DFT results

## amorphous indium gallium oxide with an atomic In:Ga ratio of 1:5, O atom (bonded to 2 In and 2 Ga; 3.05 Å from the defect) at interstitial H (charge -1; as a hydroxyl; nearest metals Ga at 2.4 Å, Ga at 2.7 Å, In at 2.7 Å, Ga at 2.8 Å and In at 3.2 Å)
r²SCAN results
remark: such values missed their lab check; a learned potential made the glass; it may ionize in a larger cell; metals trap two of the electrons, and in HSE06 such forms are almost never as stable as charge +1
¹⁷O C_Q: 2.91 MHz
asymmetry ηQ of the quadrupole coupling tensor: 0.53

## clean Ti(0001), C atom (in C3H7O; bonded to 3 H and C; one of 2 alike) of reacted iPrOH (split into C3H7O (on Ti) and H (on Ti)), coverage 0.84 per nm²
PBEsol ΔSCF on r²SCAN+rVV10 geometries results
remark: its lab check passed, but had no case like this; other products may be lower
C 1s BE (vs. EF, one-point calibration to experiment): 284.99 eV

## rhombohedral Bi2Se3 (space group R-3m), K on Bi's site
DD-RSH-CAM results
remark: spin-orbit coupling matters here, and is left out; this method missed its lab check
(-2/0) charge transition level above the VBM: 0.14 eV
(-2/0) charge transition level below the CBM: 0.61 eV

## bare α-Al₂O₃ (11̄02) substrate, surface Al atom (bonded to 5 O, and to S of the adsorbate; level with the adsorbate-free surface's top heavy atom) beside reacted H2S (split into SH (on Al) and H (on O)), coverage 0.82 per nm²
HSE06 ΔSCF on r²SCAN+rVV10 geometries results
remark: its lab check passed, but had no case like this; other products may be lower
XPS chemical shift of Al 2p3/2 from the substrate component: -0.13 eV

## cubic Y2O3 (space group Ia-3), Al on Y's site next to a vacancy of O, charge +1, spin 1/2, on the Y site with 6 O at a mean 2.28 Å, about C1 symmetry, nucleus: Y with 5 O at 2.21 to 2.37 Å, with the most spin
PBEsol on HSE06 geometries results
net spin within the atom's Voronoi cell: 0.221 electrons

## Al₂O₃ on SiO₂ (both amorphous), O atom (bonded to 1 Si at 1.69 Å and 2 Al at 1.87 to 1.88 Å; 2.8 Å from the defect's centre; 0.1 Å into the amorphous SiO2 from the interface) at an O vacancy with added 2 H (charge +2; 1.8 Å into the amorphous Al2O3 from the interface) in a stack
PBEsol ΔSCF on HSE06 geometries results
remark: atoms' shifts narrowly missed their lab check; one small model of the interface; includes a wider rearrangement of the stack
O 1s BE shift vs. the same atom without the defect: 1.60 eV
initial-state component of the O 1s CLS vs. the same atom in the defect-free cell: 1.62 eV
final-state component of the O 1s CLS vs. the same atom in the defect-free cell: -0.02 eV

## amorphous ZrSiO4, one H2O molecule, at one cell's bottleneck, in a ring of 4 Zr, 3 Si and 7 O atoms, centred 2.29 Å from the nearest atom of the undisturbed glass, closest contact H to O 1.90 Å
r²SCAN+rVV10 results
remark: a learned potential made the glass; for the intact gas, which may also react with the glass
hop length d over the migration barrier: 2.8 Å
largest net atomic displacement in the glass network on barrier crossing: 1.4 Å
activation energy for that single hop out of the shallower well (coarser computational settings): 0.35 eV
barrier height of that single hop above the lower of its two minima, at coarser numerical settings: 0.86 eV

## amorphous GeS₂ network, reaction S-S + H2O → S-OH + H-S of one molecule with one S-S bond, at one 2.02 Å bond picked as typical, with the attacked S bonded to 1 S and 1 Ge, and the leaving S to 1 S and 1 Ge at an angle of 105° to the bond
r²SCAN+rVV10 results
remark: this method missed its lab check on reaction energies; a learned potential made the glass
G(products) − G(reactants) at 25 °C with each gas at 1 bar: 1.07 eV
G(products) − G(reactants) at 400 °C with each gas at 1 bar: 1.62 eV
G(products) − G(reactants) at 900 °C with each gas at 1 bar: 2.31 eV

## antipolar orthorhombic (Pbca) Hf0.5Zr0.5O2 with Ag on 6.25% of the cation sites and compensating vacancies on 4.69% of the O sites, stress-free, one quasi-random Hf15Zr15Ag2O61 cell
r²SCAN+rVV10 results
ECN(O): 3.3
average length of bonds to O: 2.130 Å

## P on Si's site with added H near the interface of nitrided SiO2 on the polar faces of 4H-SiC, 0.7 Å into the 4H-SiC from interface 1, the Si face, (0001), of 4H-SiC against nitrided SiO2
TASK results
remark: one site in one model; the same calculation in HSE06 missed its lab check
Et − Ev (+2/0), 4H-SiC: 0.45 eV

## amorphous SiO2 with 4.1 OH per nm², band of the Si-O stretch of OH bonded to Si (mixed with the bend of OH bonded to Si; motion of the slab's own bonds; the higher in wavenumber of 2 such; 2 modes per cell) at the reacting site before the step O-H* + (O)2MoCl3* → (O)3MoCl2* + HCl (earlier: MoCl5 binds at O-H and loses Cl as HCl, then the grafted group loses Cl as HCl to another O-H), 1.5 nm² cell
GGA-PBEsol results
remark: not checked against measurements; one small patch, and a learned potential made the glass
infrared intensity I⊥ (per cell, field perpendicular to the surface plane): 130 km/mol

## clean Ni(111), ordered monolayer of the phosphonic acid C10H6F17O3P (R-PO(OH)2 → RPO3H* + ½ H2, R = 1H,1H,2H,2H-perfluorodecyl), 2.4 molecules per nm², 1 per cell
r²SCAN+rVV10 on rev-vdW-DF2 geometries results
remark: not checked against measurements
reaction energy per molecule relative to the uncoated surface and gas-phase molecules (negative = favorable): -2.57 eV
bare-surface work function Φ0: 5.02 eV

## tetragonal TiAlN₂ (space group I4₁/amd, tetragonal), iodine interstitial defect, most stable site, I taken from HI with release of H2
PBEsol on rescaled r²SCAN geometries results
remark: not checked against measurements; the small cell strains the interstitial, raising its energy
solution energy E_sol excluding zero-point energy: 13.57 eV
ZPE-corrected solution energy (ZPE from r2SCAN): 13.60 eV

## amorphous SiO₂ with an orthorhombic Hf₀.₅Zr₀.₅O₂(100) overlayer, Zr atom (bonded to 6 O at 2.08 to 2.45 Å and 1 F at 2.16 Å; bonded to the added F; 1.8 Å into the orthorhombic Hf0.5Zr0.5O2 from the interface) at an O vacancy with added F (charge -1; 0.7 Å into the orthorhombic Hf0.5Zr0.5O2 from the interface) in a stack
HSE06 results
remark: one small model of the interface; the alloy is an ordered stand-in
ground-state IAO charge of Zr: 1.27 e

## F on O's site in amorphous Ga-Zn oxide (Ga:Zn = 5:1), at an O site originally bonded to Ga at 1.84 Å, Ga at 1.88 Å, Ga at 1.90 Å, Fermi level at the conduction band minimum, against ½F2 and ½O2
DD-PBE0 results
remark: a learned potential made the glass; not checked against measurements; one site in one model
E_f (q = +1): 0.79 eV

## amorphous gallium zinc oxide with an atomic Ga:Zn ratio of 1:1, O atom (neighbours Ga at 1.83 Å (which has 4 O), Ga at 1.90 Å (4 O), Zn at 1.98 Å (4 O); 3.75 Å from the defect) at an O vacancy (charge 0; the missing O was bonded to 2 Ga and 2 Zn; nearest metals Ga at 1.2 Å, Ga at 1.6 Å, Zn at 2.4 Å, Zn at 2.4 Å and Zn at 3.4 Å)
HSE06 on r²SCAN geometries results
remark: such values missed their lab check; a learned potential made the glass
¹⁷O C_Q: 5.49 MHz
asymmetry ηQ of the quadrupole coupling tensor: 0.07

## protolytic elimination of HI from Ti(OH)₃I + H₂O to form Ti(OH)₄ in the gas phase
transition-state theory with Eckart tunneling on r²SCAN-D4//ωB97X-D3(BJ) results
remark: the same calculation in ωB97M-V missed its lab check on rates
log10 of the high-pressure-limit rate constant (cm³ molecule⁻¹ s⁻¹) at 100 °C: -14.2
log10 of the high-pressure-limit rate constant (cm³ molecule⁻¹ s⁻¹) at 200 °C: -14.1
log10 of the high-pressure-limit rate constant (cm³ molecule⁻¹ s⁻¹) at 300 °C: -14.0
log10 of the high-pressure-limit rate constant (cm³ molecule⁻¹ s⁻¹) at 400 °C: -13.9

## reaction Rh(C2H4)(Cp)* → Rh(C2H4)* + (Cp)* on Rh(100)
RPBE//rev-vdW-DF2 results
remark: a bond is so stretched that an adsorbate may be little more than its pieces; a pose with a barely broken bond is lower; the barrier may be far too high, as the path may not begin at the reactant's lowest pose
Ea from the adsorbed reactant: 0.45 eV

## SiO₂/Si(110) interface, O atom (bonded to 2 Si at 1.61 to 1.65 Å with an angle of 153°; 3.2 Å from the defect's centre; 0.4 Å into the amorphous SiO2 from the interface) at interstitial O (charge 0; 0.3 Å into the Si from the interface) in a stack
HSE06 ΔSCF results
remark: atoms' shifts narrowly missed their lab check; one small model of the interface
core-level shift (CLS) of O 1s from its mean binding energy inside the pristine (defect-free) amorphous SiO₂: -0.88 eV

## 2×1-reconstructed silicon (100) surface with each dimer capped by one OH and one H, every OH at the same end along the row, reaction O-H* + O-SiH2(NEt2)* → (O)2SiH2* + HNEt2 (later ligand exchange; following O-H* + SiH2(NEt2)2 → O-SiH2(NEt2)* + HNEt2; the grafted Si is bonded to one O of the surface), 1.18 nm² cell
transition-state theory on RPBE//r²SCAN+rVV10 results
remark: r2SCAN+rVV10 missed its lab check on barriers; may be largely strain
log_10 of the elementary rate constant k in s⁻¹ for passage over the barrier at T = 100 °C: 0.5
log_10 of the elementary rate constant k in s⁻¹ for passage over the barrier at T = 200 °C: 3.1
log_10 of the elementary rate constant k in s⁻¹ for passage over the barrier at T = 300 °C: 4.7
log_10 of the elementary rate constant k in s⁻¹ for passage over the barrier at T = 400 °C: 5.8

## GaN, rhodium interstitial defect, charge -1
r²SCAN results
average Bader charge of 2 N atoms 2.1 Å from the defect center: -1.52 e
Ga Bader charge (one atom, 2.2 Å from the defect center): 1.20 e
average Bader charge of 2 Ga atoms 2.4 Å from the defect center: 1.57 e
N Bader charge (one atom, 2.4 Å from the defect center): -1.59 e
average Bader charge of 2 Ga atoms 2.5 Å from the defect center: 1.59 e
Ga Bader charge (one atom, 2.9 Å from the defect center): 1.61 e

## earliest intermediate in the H₂O₂ oxidation, in water, of the Ga-P linkage of the GaP cluster model Ga(OH)₂(H₂O)-PH₂, 2 further explicit waters, etchant at 1 mol/L, multistep oxidation; at this point: with the bond whole and a new group other than water on the metal
ωB97M-V/SMD//B3LYP-D4 results
WBI(Ga–P_leaving): 0.97
intrinsic atomic orbital (IAO) charge on the Ga center: 1.10 e
IAO charge q(P) of the leaving atom: -0.20 e

## a-InGaZnO₄ functionalized with OH at 6.9 groups/nm², N atom (bonded to 2 C and In; accepting an H bond from O) of intact adsorbed In(NMe2)3, coverage 0.86 per nm²
r²SCAN ΔSCF on r²SCAN+rVV10 geometries results
remark: its lab check passed, but had no case like this; one small patch, and a learned potential made the glass; the surface is metastable, as it has a lower form
N 1s binding energy (referenced to the vacuum level of the adsorbate-free surface, calibrated to one measured line): 403.50 eV

## MgZnO2 (Pmc21) with In on 6.25% of the Zn sites (1.3×10²¹ cm⁻³), ordered alloy, periodic array of neutral dopants, at the undoped r2SCAN lattice, no spin-orbit coupling
HSE06 on r²SCAN geometries results
remark: this method missed its lab check
Fermi level with the valence band maximum set to zero: 4.548 eV
optical band gap widening: 0.719 eV
m*e,opt: 0.485 m_0
unscreened Drude plasma energy: 1.94 eV

## hexagonal TaN (space group P6̄m2, hexagonal), decohesion between adjacent (101̄0) planes, WC-type structure, cut between atomic planes 1.70 Å apart, with N outermost on one side and Ta on the other
r²SCAN+rVV10 on r²SCAN geometries results
remark: not checked against measurements; the clean faces are a reconstruction, which may need heat to form
Griffith work of fracture after relaxation in a 1×1 in-plane cell (both fracture surfaces together): 4.96 J/m^2

## amorphous form of Ga₂O₃, Ga atom (bonded to 4 O at 1.82 to 1.90 Å) (the lower in coupling of 2 such), defect-free, quenched sample 8
r²SCAN results
remark: such values missed their lab check; a learned potential made the glass; the sign means little, as η is near 1
⁷¹Ga quadrupolar coupling constant C_Q: -16.4 MHz
asymmetry ηQ of the quadrupole coupling tensor: 0.93

## GaAs, nitrogen on the arsenic site complexed with tin on the gallium site, charge 0, spin 1/2, about C3v symmetry, nucleus: N with 3 Ga at 2.03 Å and 1 Sn at 2.37 Å, part of the defect and with the most spin
HSE06 results
site-projected net spin of p character (PAW sphere): 0.120 electrons

## rutile MgF₂ (space group P4₂/mnm, tetragonal), erbium on the magnesium site
HSE06 results
remark: a lower state may be missing; this method missed its lab check on levels
ZPL for capture of a valence-band hole (initial charge state 0): 8.84 eV
Franck–Condon relaxation energy on hole trapping by the 0 charge state: 1.44 eV
avg. phonon energy (h⁺ capture at q = 0): 56 meV
lower bound on the electron–phonon coupling strength (Huang–Rhys S) for hole capture at defect charge 0: 25.7
classical barrier for nonradiative hole capture in charge state 0: 9.51 eV
emission maximum assuming radiative hole capture by a center of charge 0: 7.40 eV

## tetragonal SrTiO₃ (space group I4/mcm, tetragonal), iridium on the titanium site, charge +1, spin 1, about C1 symmetry, nucleus: Sr with 12 O at 2.64 to 2.87 Å, 3.4 Å from the atom with the most spin
DD-PBE0 on HSE06 geometries results
remark: some of the distortion may be the host's own
net spin within the atom's Voronoi cell: 0.002 electrons

## Cu on the Mo site at the (114)[11̄0] symmetric tilt grain boundary in C11b MoSi₂, one solute atom per 0.81 nm²
GGA-PBEsol results
remark: not checked against measurements
segregation energy at the most stable site, relative to a substitutional site in bulk MoSi₂ (negative = favorable segregation): -1.65 eV

## Si₂N₂O, Si primary knock-on atom (PKA), sinoite structure, axes c < b < a, bonded to 3 N and 1 O, 200-atom cell at 0 K, kicked about 3° off [001], 12° from pointing at a bonded neighbour, on a line that passes 0.2 Å from the Si atom 4.8 Å ahead, one trajectory after a recoil of 22.6 eV
HSE06 on r²SCAN geometries results
remark: not checked against measurements
trajectory maximum of E_pot − E_pot(perfect crystal): 16.52 eV

## gas-phase ligand-exchange reaction SiF₄ + AlI₃ → SiF₃I + AlFI₂
r²SCAN-D4//ωB97X-D3(BJ) results
remark: not checked against measurements; the saddle lies below the separated products
H(TS) − H(separated reactants) at 298 K on the singlet (S = 0) surface: 36.9 kJ mol⁻¹